{"formula": "wurtzite ZnTe", "sg": "#186", "case": "wavelength: 248", "xc": "HSE06 with independent particles", "linear absorption coefficient at a wavelength of 248 nm from HSE06 hybrid-functional bands [per μm]": 120.09, "independent-particle optical dielectric constant from the HSE06 band structure": 6.90, "experiment": "ZnTe (sphalerite, F-43m): electronic permittivity = 7.28"}